First-principles data

| Formula | Space group | Theory | Result |
|---|---|---|---|
| In2S5 | No. 9 | r2SCAN+rVV10 shifted to the HSE06 gap | calculated offset of the absorption onset above the band gap 0.10 eV; direct absorption onset at α = 10 μm⁻¹ 2.98 eV; direct absorption coefficient at 589 nm 1.3 per μm; theoretical maximum power conversion efficiency of a 0.5 μm thick solar cell from direct absorption 19.8 % |
| Ag4Zn | No. 166 | DFT-r2SCAN | ρ × λ (worst axis) 10.1 ×10⁻¹⁶ Ω m² |
| CIr2Rh4Sc2 | No. 139 | DFT-r2SCAN | real permittivity ε′ at 633 nm 6.8; Im(ε) at 633 nm 24 |
| Cu(SCN)2 | P-1 | r2SCAN+rVV10 | mean net atomic charge of Cu from Bader analysis 1.01 e; mean net atomic charge of C from Bader analysis 0.59 e; mean net atomic charge of N from Bader analysis -1.39 e; mean net atomic charge of S from Bader analysis 0.30 e |
| C8H9NO3 | No. 4 | r2SCAN+rVV10 shifted to the HSE06 gap | long-wavelength index of refraction 1.77; ion-clamped dielectric constant 3.13; real part of the complex refractive index at 589 nm 1.84; long-wavelength Δn 0.451; birefringence value (Δn) at λ = 589 nm 0.565; Abbe number 12 |
| IrNPdSr2 | No. 123 | DFT-r2SCAN | intraband plasma frequency 4.33 eV; RMS Fermi velocity 7.19 ×10⁵ m/s; product of resistivity and mean free path 20.2 ×10⁻¹⁶ Ω m²; lowest plasma frequency ωp 1.42 eV; maximum Drude plasma frequency 7.22 eV; ρλ along the most favorable axis 7.59 ×10⁻¹⁶ Ω m² |
| AgF6Pu | No. 163 | r2SCAN+U | shortest Pu–F distance 2.08 Å; shortest Ag–F distance 2.35 Å |
| B2FeW | No. 38 | DFT-r2SCAN | D(EF) with spin-orbit interaction 0.39 per eV per atom; spin-orbit-corrected cohesive energy E_coh 6.41 eV per atom |
| KLiU2S4 | Cmcm | DFT-r2SCAN | shortest Li–S distance 2.38 Å; shortest U–S distance 2.81 Å; shortest K–S distance 3.21 Å |
| TiNbMo4 | Cmmm | DFT-r2SCAN | Nb quadrupolar coupling constant CQ (absolute value) 4.08 MHz; frequency of the uppermost Nb NQR line 0.651 MHz |
| PdIr2F9 | P321 | DFT-r2SCAN | calculated band gap of the insulating spin channel 2.32 eV |
| Mg3Pd4Sr2 | No. 64 | DFT-r2SCAN | calculated electronic band gap 0.0 eV |